First-principles data

Task: estimate the r2SCAN result for a (0 0 1) slab of BiF3 in Pnma (outermost layer 2 F, subsurface F).
Answer: shift of the outer F atoms toward the vacuum, relative to the slab midplane 0.12 Å

Task: estimate the r²SCAN+rVV10 result for a (0001) slab of merenskyite (PdTe2) (outermost layer Te, subsurface Pd).
Answer: shift of the outer Te atoms toward the vacuum, relative to the slab midplane -0.02 Å